Q: What does r2SCAN on HSE06 geometries give for a carbon–zinc defect pair (C_{Al}–Zn_{Al}) in alpha-aluminum(III) oxide (R-3c, No. 167) (charge -1, spin 1/2, about C1 symmetry, nucleus: Zn with 6 O at 1.92 to 2.20 Å, part of the defect, 2.84 Å from the atom with the most spin)?
A: The eQV_zz/h (⁶⁷Zn) is 17.6 MHz and the spin-up minus spin-down electron count in the atom's Voronoi cell is 0.001 electrons.